RPBE on r2SCAN geometries predicts that diffusion of interstitial Na in tetragonal WSi₂ [I4/mmm] (remark: not checked against measurements; may not be converged with the cell's size) has a solution energy at the highest saddle point, relative to bulk Na of 10.13 eV.